Simulation summary

compound, space group, functional, formation energy [eV/atom], expt.
TaN, P63/mmc, MACE-MPA-0 (machine-learned potential), -1.00, TaN (phase not stated): formation enthalpy = -58.2 kcal/mol (298 K)
Y4As3P, Pm-3m, PET-OMAD-S (machine-learned potential), -1.61, -